Relaxed structures from a DFT study of Cu(dmap)2 adsorbed on Al-terminated θ-CuAl2(001) precovered with 5.5 C2H5 per nm²

They can include metastable forms and reference structures, such as a clean host or a free molecule. Learned potentials proposed many of the starting structures, and made any amorphous part.

A slab (Al80C30Cu31H74N2O2), relaxed in rev-vdW-DF2 with the first 60 atoms held:
219
Lattice="13.5152 0 0 0 13.5152 0 0 0 30" pbc="T T F"
Al 2.275 0.068 6
Al 5.474 0.428 6
Al 13.447 2.275 6
Al 3.131 2.635 6
Al 7.681 2.771 6
Al 10.88 3.131 6
Al 5.338 4.978 6
Al 8.537 5.338 6
Al 13.087 5.474 6
Al 2.771 5.834 6
Al 10.744 7.681 6
Al 0.428 8.041 6
Al 4.978 8.177 6
Al 8.177 8.537 6
Al 2.635 10.384 6
Al 5.834 10.744 6
Al 10.384 10.88 6
Al 0.068 11.24 6
Al 8.041 13.087 6
Al 11.24 13.447 6
Cu 0 0 7.218
Cu 9.461 1.352 7.218
Cu 5.406 2.703 7.218
Cu 1.352 4.055 7.218
Cu 10.812 5.406 7.218
Cu 6.758 6.758 7.218
Cu 2.703 8.109 7.218
Cu 12.164 9.461 7.218
Cu 8.109 10.812 7.218
Cu 4.055 12.164 7.218
Al 3.987 0.924 8.435
Al 7.186 1.284 8.435
Al 11.736 1.419 8.435
Al 1.419 1.779 8.435
Al 9.393 3.627 8.435
Al 12.591 3.987 8.435
Al 3.627 4.122 8.435
Al 6.826 4.482 8.435
Al 1.284 6.33 8.435
Al 4.482 6.69 8.435
Al 9.033 6.826 8.435
Al 12.232 7.186 8.435
Al 6.69 9.033 8.435
Al 9.889 9.393 8.435
Al 0.924 9.529 8.435
Al 4.122 9.889 8.435
Al 12.096 11.736 8.435
Al 1.779 12.096 8.435
Al 6.33 12.232 8.435
Al 9.529 12.591 8.435
Cu 0 0 9.653
Cu 9.461 1.352 9.653
Cu 5.406 2.703 9.653
Cu 1.352 4.055 9.653
Cu 10.812 5.406 9.653
Cu 6.758 6.758 9.653
Cu 2.703 8.109 9.653
Cu 12.164 9.461 9.653
Cu 8.109 10.812 9.653
Cu 4.055 12.164 9.653
Al 13.15 5.595 10.624
Al 2.323 0.107 10.699
Al 8.486 5.295 10.74
Al 10.412 10.916 10.746
Al 13.421 2.283 10.77
Al 2.781 5.801 10.793
Al 10.688 7.687 10.814
Al 0.458 8.123 10.812
Al 11.216 13.423 10.753
Al 5.488 0.453 10.868
Al 3.222 2.68 10.875
Al 7.603 2.695 10.917
Al 10.852 3.13 10.853
Al 5.383 4.947 10.858
Al 4.966 8.186 10.902
Al 2.597 10.399 10.865
Al 5.848 10.722 10.851
Al 0.104 11.24 10.904
Al 8.078 13.107 10.883
Al 8.131 8.521 10.952
Cu 13.504 0.002 12.087
Cu 1.428 4.027 12.098
Cu 10.78 5.388 12.075
Cu 2.627 8.037 12.121
Cu 12.238 9.443 12.138
Cu 8.207 10.836 12.132
Cu 4.077 12.169 12.083
Cu 9.441 1.385 12.176
Cu 6.692 6.796 12.242
Cu 5.403 2.724 12.323
Al 1.683 1.673 12.81
Al 12.66 4.028 12.829
Al 12.461 6.976 12.85
Al 11.751 1.463 12.97
Al 9.015 3.793 12.971
Al 4.297 6.379 12.952
Al 9.974 9.325 12.986
Al 4.09 9.869 13.012
Al 11.871 11.816 12.98
Al 6.439 12.376 12.98
Al 8.958 6.588 13.219
Al 1.952 12.575 13.277
Al 6.82 9.163 13.366
Al 4.348 0.707 13.534
Al 7.288 1.422 13.499
Al 1.45 6.088 13.491
Al 0.763 8.854 13.565
Al 9.382 12.711 13.552
Al 3.46 3.789 13.703
Al 6.207 4.752 13.869
O 9.691 7.95 14.31
C 12.038 2.814 14.593
H 10.987 3.092 14.765
H 12.593 3.768 14.799
H 3.715 7.43 14.882
C 4.073 9.553 14.976
H 2.224 2.045 15.1
H 1.434 3.604 15.088
Cu 8.461 4.963 15.053
H 1.541 10.942 15.069
H 8.321 9.399 15.197
H 3.035 9.839 15.194
C 1.81 12 15.164
C 7.274 9.118 15.345
H 10.991 9.958 15.334
C 2.383 3.11 15.355
H 11.365 7.393 15.38
H 5.351 7.828 15.391
H 13.197 10.122 15.429
C 7.489 1.804 15.463
C 1.735 6.16 15.493
H 7.294 8.03 15.538
C 4.307 8.147 15.475
C 0.283 9.2 15.521
H 4.705 10.295 15.476
H 8.802 11.313 15.483
H 2.839 12.005 15.543
C 9.135 12.361 15.54
C 4.404 0.619 15.559
H 9.641 1.433 15.626
H 0.107 1.693 15.572
H 11.42 5.348 15.604
C 10.395 7.881 15.591
H 13.053 8.392 15.601
H 12.045 0.902 15.665
C 12.55 1.877 15.693
H 6.829 2.655 15.66
O 6.376 5.031 15.684
H 1.967 7.219 15.653
H 6.051 12.692 15.75
H 4.831 1.598 15.825
H 2.655 5.631 15.778
H 13.358 12.729 15.765
H 3.364 0.648 15.914
H 9.174 3.112 15.867
H 8.274 12.914 15.94
H 7.027 0.949 15.972
C 8.858 2.067 16.066
C 10.64 9.283 16.129
H 11.247 12.06 16.081
H 13.242 6.449 16.227
C 0.868 12.662 16.158
H 0.25 4.757 16.318
C 5.143 13.015 16.286
H 1.192 0.167 16.41
C 0.59 5.8 16.424
H 6.817 10.951 16.448
H 4.516 12.118 16.396
H 4.491 4.908 16.512
H 3.975 7.983 16.512
C 10.314 12.461 16.512
C 10.986 5.123 16.583
H 9.729 9.704 16.573
C 6.808 9.864 16.59
H 12.39 2.302 16.701
H 10.961 4.038 16.728
N 9.616 5.651 16.663
C 9.658 7.132 16.701
H 8.629 7.505 16.78
C 1.057 9.245 16.846
H 10.518 13.499 16.808
C 2.556 3.183 16.869
C 5.535 4.936 16.868
H 11.421 9.259 16.901
H 5.802 9.582 16.915
H 1.84 10.016 16.865
H 1.539 8.29 17.093
H 0.817 12.1 17.109
H 8.885 1.917 17.163
H 3.437 2.633 17.22
H 5.531 2.76 17.153
H 2.626 4.218 17.223
H 6.046 7.02 17.185
H 5.455 13.306 17.307
H 1.68 2.737 17.379
H 11.608 5.572 17.379
H 7.486 9.656 17.444
H 10.124 11.903 17.447
H 0.861 5.936 17.489
H 10.187 7.416 17.636
C 5.857 3.671 17.664
H 0.367 9.477 17.68
H 6.939 3.593 17.828
C 5.662 6.183 17.783
H 9.022 4.114 17.989
C 9.075 5.208 17.965
H 8.081 5.63 18.117
N 4.409 6.623 18.411
H 4.992 8.651 18.405
H 5.373 3.697 18.649
H 6.405 5.981 18.591
H 9.738 5.552 18.783
H 3.586 4.726 18.871
C 4.622 7.89 19.102
C 3.855 5.667 19.36
H 3.669 8.242 19.525
H 2.94 6.092 19.797
H 5.357 7.798 19.935
H 4.561 5.442 20.195

A slab (Al80C30Cu31H74N2O2), relaxed in rev-vdW-DF2 with the first 60 atoms held:
219
Lattice="13.5152 0 0 0 13.5152 0 0 0 30" pbc="T T F"
Al 2.275 0.068 6
Al 5.474 0.428 6
Al 13.447 2.275 6
Al 3.131 2.635 6
Al 7.681 2.771 6
Al 10.88 3.131 6
Al 5.338 4.978 6
Al 8.537 5.338 6
Al 13.087 5.474 6
Al 2.771 5.834 6
Al 10.744 7.681 6
Al 0.428 8.041 6
Al 4.978 8.177 6
Al 8.177 8.537 6
Al 2.635 10.384 6
Al 5.834 10.744 6
Al 10.384 10.88 6
Al 0.068 11.24 6
Al 8.041 13.087 6
Al 11.24 13.447 6
Cu 0 0 7.218
Cu 9.461 1.352 7.218
Cu 5.406 2.703 7.218
Cu 1.352 4.055 7.218
Cu 10.812 5.406 7.218
Cu 6.758 6.758 7.218
Cu 2.703 8.109 7.218
Cu 12.164 9.461 7.218
Cu 8.109 10.812 7.218
Cu 4.055 12.164 7.218
Al 3.987 0.924 8.435
Al 7.186 1.284 8.435
Al 11.736 1.419 8.435
Al 1.419 1.779 8.435
Al 9.393 3.627 8.435
Al 12.591 3.987 8.435
Al 3.627 4.122 8.435
Al 6.826 4.482 8.435
Al 1.284 6.33 8.435
Al 4.482 6.69 8.435
Al 9.033 6.826 8.435
Al 12.232 7.186 8.435
Al 6.69 9.033 8.435
Al 9.889 9.393 8.435
Al 0.924 9.529 8.435
Al 4.122 9.889 8.435
Al 12.096 11.736 8.435
Al 1.779 12.096 8.435
Al 6.33 12.232 8.435
Al 9.529 12.591 8.435
Cu 0 0 9.653
Cu 9.461 1.352 9.653
Cu 5.406 2.703 9.653
Cu 1.352 4.055 9.653
Cu 10.812 5.406 9.653
Cu 6.758 6.758 9.653
Cu 2.703 8.109 9.653
Cu 12.164 9.461 9.653
Cu 8.109 10.812 9.653
Cu 4.055 12.164 9.653
Al 13.159 5.596 10.631
Al 2.311 0.102 10.718
Al 11.216 13.408 10.729
Al 13.419 2.285 10.761
Al 8.485 5.309 10.763
Al 10.654 7.686 10.815
Al 0.465 8.139 10.833
Al 2.595 10.411 10.839
Al 5.84 10.689 10.757
Al 10.391 10.898 10.772
Al 5.493 0.462 10.867
Al 3.227 2.71 10.874
Al 7.606 2.707 10.904
Al 10.848 3.12 10.856
Al 5.378 4.971 10.919
Al 2.827 5.842 10.929
Al 4.952 8.121 10.885
Al 0.095 11.235 10.907
Al 8.068 13.097 10.889
Al 8.067 8.521 11.02
Cu 1.424 4.076 12.106
Cu 10.777 5.372 12.089
Cu 12.191 9.437 12.135
Cu 8.179 10.81 12.143
Cu 4.04 12.201 12.088
Cu 0.03 13.505 12.075
Cu 9.435 1.363 12.163
Cu 2.642 8.126 12.164
Cu 5.409 2.772 12.307
Cu 6.659 6.788 12.27
Al 1.674 1.719 12.798
Al 12.646 3.985 12.845
Al 12.456 6.966 12.845
Al 4.252 9.912 12.914
Al 11.75 1.397 12.952
Al 9.027 3.756 12.982
Al 9.926 9.271 13.013
Al 11.863 11.826 12.954
Al 6.399 12.315 12.963
Al 8.906 6.523 13.259
Al 2.017 12.687 13.425
Al 4.356 0.788 13.471
Al 7.273 1.386 13.462
Al 1.48 6.158 13.487
Al 4.428 7.018 13.513
Al 6.712 9.231 13.509
Al 9.371 12.686 13.54
Al 0.713 8.886 13.562
Al 3.448 3.886 13.705
Al 6.069 4.803 13.873
O 9.612 7.894 14.344
C 12.097 2.623 14.623
H 12.634 3.58 14.843
H 11.052 2.853 14.876
H 0.295 11.999 15.001
H 2.266 2.046 15.061
H 1.418 3.575 15.075
Cu 8.378 4.879 15.055
C 1.382 12.046 15.208
C 2.384 3.11 15.332
H 2.69 9.025 15.296
H 8.337 9.465 15.323
H 4.238 9.88 15.309
H 12.999 10.087 15.335
H 1.705 10.996 15.264
H 0.26 1.488 15.428
C 7.473 1.711 15.436
H 11.287 7.321 15.4
C 4.431 7.707 15.407
C 7.29 9.18 15.444
H 10.851 9.901 15.427
C 4.416 0.55 15.473
H 12.239 0.63 15.549
H 11.343 5.246 15.531
C 1.703 6.156 15.498
H 12.881 8.351 15.457
C 0.091 9.178 15.478
H 8.861 11.271 15.475
C 9.185 12.321 15.53
H 9.627 1.352 15.598
C 12.704 1.623 15.622
H 6.806 2.553 15.645
C 10.316 7.799 15.625
H 7.314 8.095 15.643
H 6.004 12.567 15.61
O 6.366 4.912 15.702
H 1.978 7.191 15.727
H 5.482 7.786 15.694
C 3.704 9.002 15.722
H 4.374 11.903 15.709
H 3.391 0.665 15.841
H 9.148 3.028 15.839
H 2.578 5.559 15.786
H 7.021 0.838 15.928
H 4.968 1.416 15.862
C 8.841 1.981 16.039
H 4.016 6.907 16.032
H 11.318 12.033 16.008
C 4.992 12.764 16.006
H 8.332 12.862 15.96
H 13.169 6.435 16.129
H 0.177 4.742 16.204
C 10.557 9.185 16.209
C 0.508 5.783 16.356
C 10.95 5.024 16.529
C 10.39 12.42 16.47
H 1.444 0.27 16.576
H 4.51 4.773 16.581
H 6.958 11.013 16.574
C 1.577 12.694 16.584
H 12.589 1.971 16.665
H 10.947 3.938 16.68
N 9.578 5.533 16.663
C 9.597 7.014 16.723
H 9.665 9.568 16.719
C 6.763 9.937 16.661
C 2.554 3.158 16.849
H 8.563 7.37 16.82
H 3.599 9.191 16.805
H 5.688 9.818 16.831
H 10.594 13.456 16.772
C 5.562 4.794 16.911
H 11.377 9.143 16.938
C 0.71 9.216 16.876
H 1.423 10.038 17.009
H 2.575 12.49 16.996
H 8.87 1.829 17.135
H 1.232 8.285 17.139
H 5.073 12.745 17.11
H 3.447 2.621 17.188
H 5.543 2.613 17.172
H 2.602 4.188 17.227
H 1.688 2.682 17.348
H 11.598 5.482 17.299
H 6.15 6.849 17.283
H 0.844 12.292 17.306
H 0.72 5.889 17.438
H 10.231 11.848 17.402
H 13.436 9.364 17.638
H 7.275 9.603 17.586
C 5.888 3.516 17.683
H 10.129 7.291 17.657
H 6.971 3.424 17.835
C 5.71 6.019 17.852
H 9.044 3.97 17.985
C 9.09 5.065 17.977
H 8.1 5.478 18.177
N 4.45 6.497 18.43
H 5.083 8.501 18.355
H 5.416 3.543 18.674
H 6.408 5.773 18.686
H 9.782 5.399 18.774
H 3.619 4.615 18.933
C 4.659 7.788 19.072
C 3.871 5.574 19.397
H 3.697 8.181 19.433
H 2.942 6.01 19.794
H 5.352 7.719 19.943
H 4.556 5.38 20.257

A slab (Al80C30Cu31H74N2O2, net moment 0.8 μB), relaxed in rev-vdW-DF2 with the first 60 atoms held:
219
Lattice="13.5152 0 0 0 13.5152 0 0 0 30" pbc="T T F"
Al 2.275 0.068 6
Al 5.474 0.428 6
Al 13.447 2.275 6
Al 3.131 2.635 6
Al 7.681 2.771 6
Al 10.88 3.131 6
Al 5.338 4.978 6
Al 8.537 5.338 6
Al 13.087 5.474 6
Al 2.771 5.834 6
Al 10.744 7.681 6
Al 0.428 8.041 6
Al 4.978 8.177 6
Al 8.177 8.537 6
Al 2.635 10.384 6
Al 5.834 10.744 6
Al 10.384 10.88 6
Al 0.068 11.24 6
Al 8.041 13.087 6
Al 11.24 13.447 6
Cu 0 0 7.218
Cu 9.461 1.352 7.218
Cu 5.406 2.703 7.218
Cu 1.352 4.055 7.218
Cu 10.812 5.406 7.218
Cu 6.758 6.758 7.218
Cu 2.703 8.109 7.218
Cu 12.164 9.461 7.218
Cu 8.109 10.812 7.218
Cu 4.055 12.164 7.218
Al 3.987 0.924 8.435
Al 7.186 1.284 8.435
Al 11.736 1.419 8.435
Al 1.419 1.779 8.435
Al 9.393 3.627 8.435
Al 12.591 3.987 8.435
Al 3.627 4.122 8.435
Al 6.826 4.482 8.435
Al 1.284 6.33 8.435
Al 4.482 6.69 8.435
Al 9.033 6.826 8.435
Al 12.232 7.186 8.435
Al 6.69 9.033 8.435
Al 9.889 9.393 8.435
Al 0.924 9.529 8.435
Al 4.122 9.889 8.435
Al 12.096 11.736 8.435
Al 1.779 12.096 8.435
Al 6.33 12.232 8.435
Al 9.529 12.591 8.435
Cu 0 0 9.653
Cu 9.461 1.352 9.653
Cu 5.406 2.703 9.653
Cu 1.352 4.055 9.653
Cu 10.812 5.406 9.653
Cu 6.758 6.758 9.653
Cu 2.703 8.109 9.653
Cu 12.164 9.461 9.653
Cu 8.109 10.812 9.653
Cu 4.055 12.164 9.653
Al 13.348 2.281 10.731
Al 10.378 10.95 10.747
Al 2.261 0.028 10.844
Al 5.553 0.388 10.752
Al 3.121 2.616 10.803
Al 13.08 5.477 10.802
Al 0.416 8.008 10.755
Al 5.006 8.198 10.778
Al 2.615 10.388 10.816
Al 0.087 11.238 10.837
Al 7.675 2.762 10.941
Al 10.797 3.138 10.877
Al 5.318 4.993 10.881
Al 8.512 5.284 10.871
Al 2.82 5.814 10.877
Al 10.765 7.667 10.863
Al 8.163 8.557 10.875
Al 5.861 10.772 10.855
Al 8.118 13.06 10.899
Al 11.237 13.507 10.866
Cu 5.352 2.707 12.134
Cu 1.392 4.064 12.105
Cu 2.743 8.069 12.099
Cu 12.173 9.447 12.093
Cu 4.038 12.128 12.11
Cu 13.5 13.46 12.101
Cu 9.486 1.331 12.23
Cu 10.853 5.398 12.19
Cu 6.765 6.768 12.156
Cu 8.042 10.841 12.189
Al 4.347 9.842 12.941
Al 11.836 11.765 12.944
Al 3.963 0.85 13.022
Al 7.071 1.019 13
Al 1.388 1.709 12.983
Al 12.64 3.758 12.973
Al 1.038 6.416 12.966
Al 9.108 6.912 13.024
Al 9.908 9.449 13.035
Al 0.949 9.538 12.986
Al 6.7 4.499 13.185
Al 4.669 7.199 13.428
Al 1.796 12.178 13.374
Al 11.782 1.108 13.531
Al 3.389 3.551 13.521
Al 6.997 8.953 13.542
Al 10.03 3.393 13.559
Al 12.02 7.355 13.556
Al 6.148 12.034 13.596
Al 9.241 12.634 13.558
C 6.774 4.34 15.178
H 7.188 2.196 15.431
C 4.4 7.064 15.417
C 1.805 11.956 15.382
C 12.224 0.787 15.484
H 5.483 2.619 15.521
C 3.082 3.78 15.514
H 0.939 4.245 15.453
H 7.725 4.751 15.544
H 6 5.058 15.5
H 2.518 8.18 15.548
C 7.34 8.916 15.536
H 2.437 11.06 15.533
H 12.803 13.363 15.503
H 0.478 2.066 15.624
C 9.89 3.364 15.563
H 1.964 5.67 15.643
C 12.085 7.591 15.567
H 12.442 9.755 15.642
H 4.617 11.543 15.581
C 5.661 11.904 15.567
C 9.181 12.451 15.57
H 3.995 6.075 15.661
H 0.406 8.78 15.716
H 7.919 9.832 15.738
H 0.784 11.636 15.664
C 6.488 2.974 15.786
H 9.065 7.615 15.821
H 10.04 10.444 15.79
H 11.245 11.736 15.811
H 3.207 0.043 15.896
H 5.21 0.512 15.882
H 10.486 2.486 15.854
H 2.962 2.74 15.873
H 8.867 3.12 15.866
C 1.863 4.609 15.927
H 7.513 6.771 15.933
H 5.404 7.098 15.868
H 3.956 9.159 15.888
H 8.175 12.108 15.852
H 3.99 4.157 16.008
H 11.443 4.827 16.047
H 9.817 5.506 16.025
H 12.558 6.675 15.964
H 11.065 7.613 15.985
C 3.515 8.155 16.02
C 12.866 8.819 16.041
H 6.353 9.073 16.002
H 9.297 13.454 16.018
H 11.301 0.595 16.052
C 13.034 1.901 16.146
H 12.507 2.866 16.139
H 6.253 11.12 16.059
C 10.22 11.483 16.129
C 8.025 7.713 16.172
H 1.535 0.384 16.34
C 10.392 4.607 16.293
C 2.283 13.1 16.276
C 5.767 13.207 16.361
H 6.808 0.036 16.457
H 6.556 2.979 16.89
H 1.702 4.584 17.02
H 3.36 8.008 17.104
H 12.87 8.906 17.143
H 13.285 1.674 17.199
H 10.224 11.46 17.237
H 8.066 7.782 17.274
H 2.497 12.76 17.306
H 10.33 4.495 17.39
H 5.36 13.1 17.383
H 12.423 12.638 17.692
H 8.289 10.306 17.813
H 10.771 0.518 18.135
H 10.009 8.914 18.122
H 13.074 11.11 18.358
H 7.697 11.825 18.548
C 12.974 12.19 18.528
H 0.459 12.658 18.585
C 7.799 10.742 18.691
H 11.701 7.243 18.82
H 6.801 10.276 18.803
H 9.112 2.163 18.947
H 10.048 6.634 19.097
C 10.571 0.597 19.231
H 10.775 2.769 19.176
C 10.258 8.804 19.205
C 10.787 7.389 19.413
C 10.05 2.005 19.5
O 11.216 9.755 19.593
O 9.634 13.149 19.638
H 12.717 0.976 19.653
H 8.135 8.415 19.728
Cu 10.427 11.452 19.691
N 12.241 12.409 19.789
N 8.618 10.493 19.892
C 11.879 0.326 19.976
C 8.989 9.056 20.022
H 11.032 7.228 20.475
H 9.844 2.136 20.573
H 13.169 10.793 20.751
C 13.021 11.868 20.913
H 7.767 12.092 20.949
H 0.485 12.377 20.986
H 11.698 0.487 21.05
H 9.226 8.867 21.08
C 7.924 11.014 21.08
H 6.951 10.506 21.216
H 12.468 12.017 21.849
H 8.544 10.846 21.97

A slab (Al80C30Cu31H74N2O2), relaxed in rev-vdW-DF2 with the first 60 atoms held:
219
Lattice="13.5152 0 0 0 13.5152 0 0 0 30" pbc="T T F"
Al 2.275 0.068 6
Al 5.474 0.428 6
Al 13.447 2.275 6
Al 3.131 2.635 6
Al 7.681 2.771 6
Al 10.88 3.131 6
Al 5.338 4.978 6
Al 8.537 5.338 6
Al 13.087 5.474 6
Al 2.771 5.834 6
Al 10.744 7.681 6
Al 0.428 8.041 6
Al 4.978 8.177 6
Al 8.177 8.537 6
Al 2.635 10.384 6
Al 5.834 10.744 6
Al 10.384 10.88 6
Al 0.068 11.24 6
Al 8.041 13.087 6
Al 11.24 13.447 6
Cu 0 0 7.218
Cu 9.461 1.352 7.218
Cu 5.406 2.703 7.218
Cu 1.352 4.055 7.218
Cu 10.812 5.406 7.218
Cu 6.758 6.758 7.218
Cu 2.703 8.109 7.218
Cu 12.164 9.461 7.218
Cu 8.109 10.812 7.218
Cu 4.055 12.164 7.218
Al 3.987 0.924 8.435
Al 7.186 1.284 8.435
Al 11.736 1.419 8.435
Al 1.419 1.779 8.435
Al 9.393 3.627 8.435
Al 12.591 3.987 8.435
Al 3.627 4.122 8.435
Al 6.826 4.482 8.435
Al 1.284 6.33 8.435
Al 4.482 6.69 8.435
Al 9.033 6.826 8.435
Al 12.232 7.186 8.435
Al 6.69 9.033 8.435
Al 9.889 9.393 8.435
Al 0.924 9.529 8.435
Al 4.122 9.889 8.435
Al 12.096 11.736 8.435
Al 1.779 12.096 8.435
Al 6.33 12.232 8.435
Al 9.529 12.591 8.435
Cu 0 0 9.653
Cu 9.461 1.352 9.653
Cu 5.406 2.703 9.653
Cu 1.352 4.055 9.653
Cu 10.812 5.406 9.653
Cu 6.758 6.758 9.653
Cu 2.703 8.109 9.653
Cu 12.164 9.461 9.653
Cu 8.109 10.812 9.653
Cu 4.055 12.164 9.653
Al 13.381 2.258 10.735
Al 3.125 2.629 10.741
Al 10.628 7.729 10.665
Al 2.322 0.024 10.825
Al 5.582 0.408 10.751
Al 10.813 3.125 10.787
Al 13.066 5.473 10.85
Al 2.849 5.801 10.811
Al 0.415 8.009 10.802
Al 4.993 8.206 10.761
Al 5.881 10.779 10.835
Al 0.167 11.169 10.773
Al 11.246 13.432 10.807
Al 7.728 2.833 10.862
Al 5.337 5.025 10.869
Al 8.486 5.35 10.883
Al 8.091 8.584 10.897
Al 2.649 10.378 10.872
Al 10.341 10.827 10.868
Al 8.08 13.077 10.857
Cu 10.761 5.341 12.04
Cu 5.436 2.816 12.082
Cu 1.29 4.064 12.11
Cu 2.686 8.088 12.14
Cu 12.145 9.413 12.072
Cu 0.182 13.365 12.113
Cu 9.567 1.39 12.219
Cu 6.771 6.816 12.158
Cu 4.125 12.171 12.181
Cu 8.123 10.756 12.256
Al 12.048 11.701 12.845
Al 4.037 1.019 12.879
Al 7.173 1.207 12.914
Al 4.398 9.812 12.893
Al 1.404 1.797 12.95
Al 12.44 3.608 13.006
Al 1.215 6.315 12.989
Al 9.214 7.098 12.981
Al 11.995 7.211 13.016
Al 9.603 12.574 13.05
Al 0.815 9.362 13.175
Al 3.418 3.622 13.337
Al 6.603 4.624 13.284
Al 4.641 7.173 13.395
Al 11.906 0.856 13.468
Al 10.101 9.662 13.623
Al 6.239 11.726 13.576
Al 6.969 8.879 13.651
Al 2.204 12.851 13.711
O 13.321 6.622 14.238
Al 10.123 2.745 14.288
Cu 10.863 5.146 14.37
H 0.355 11.174 14.72
C 7.07 1.17 14.889
H 2.002 10.572 14.865
H 2.94 5.278 14.985
H 7.855 5.788 15.039
C 0.946 10.267 14.967
H 7.732 2.022 15.118
H 4.989 0.627 15.203
H 5.304 2.367 15.245
H 8.184 4.077 15.215
C 3.517 4.357 15.172
C 7.352 4.806 15.152
H 7.586 0.287 15.284
H 4.555 4.702 15.265
H 11.864 9.718 15.335
C 12.359 0.421 15.393
H 0.689 1.591 15.364
C 4.514 7.408 15.395
C 10.883 10.209 15.449
H 11.114 11.286 15.357
H 12.868 12.956 15.382
C 5.718 1.388 15.526
H 8.614 8.274 15.472
H 2.667 8.531 15.475
H 4.092 9.559 15.539
C 13.364 7.025 15.641
H 0.103 8.089 15.638
C 7.701 8.887 15.569
H 8.088 9.919 15.584
C 5.955 11.641 15.588
H 5.554 7.508 15.718
H 5.745 10.565 15.673
C 2.276 12.793 15.746
H 11.338 7.712 15.751
H 4.985 12.127 15.781
H 4.136 6.502 15.879
C 3.688 8.589 15.874
H 11.457 0.275 16
H 2.906 1.361 16.034
C 13.282 1.485 15.969
O 9.983 2.474 16.021
H 12.794 2.47 15.966
H 2.802 11.861 16.01
H 1.227 12.624 16.024
H 0.942 5.21 16.127
H 1.931 6.679 16.064
N 11.226 5.723 16.33
C 11.981 6.995 16.283
H 8.015 11.955 16.337
C 0.954 6.279 16.36
H 9.371 6.757 16.419
H 2.074 3.333 16.483
C 3.081 3.776 16.514
C 6.583 4.797 16.475
H 5.852 5.611 16.532
C 0.709 9.994 16.464
C 2.837 0.421 16.591
H 5.737 1.341 16.63
H 6.04 3.858 16.644
H 9.193 0.665 16.651
H 12.836 4.382 16.686
H 13.169 9.799 16.695
C 6.967 12.013 16.679
H 1.306 9.158 16.85
H 3.768 2.994 16.862
C 7.096 8.593 16.947
C 10.358 9.99 16.869
H 3.842 0.189 16.966
H 0.114 1.276 16.997
H 9.35 5.074 17.022
C 9.928 6.002 16.987
H 3.623 8.637 16.978
C 9.531 1.626 17.082
H 6.946 7.517 17.116
H 10.041 8.956 17.066
H 6.128 9.086 17.115
H 9.497 10.635 17.086
H 0.998 10.877 17.056
H 6.809 13.034 17.053
H 7.539 2.503 17.157
C 11.909 4.708 17.161
H 11.245 3.844 17.251
H 3.076 4.561 17.293
H 7.262 4.927 17.335
H 12.109 7.382 17.317
H 0.862 6.403 17.45
H 2.208 0.617 17.476
H 6.881 11.34 17.549
H 11.134 10.247 17.614
H 11.623 1.597 17.656
H 7.776 8.945 17.744
C 8.378 2.293 17.823
H 10.096 6.375 18.017
C 10.666 1.287 18.085
H 12.135 5.126 18.161
H 8.72 3.242 18.267
H 12.853 13.31 18.371
N 10.752 13.373 18.388
H 8.021 1.655 18.645
H 8.685 13.053 18.657
H 10.529 1.879 19.023
C 12.015 13.045 19.031
H 12.059 11.962 19.223
C 9.632 12.905 19.19
H 9.743 11.828 19.382
H 12.154 0.055 20.005
H 9.566 13.429 20.173
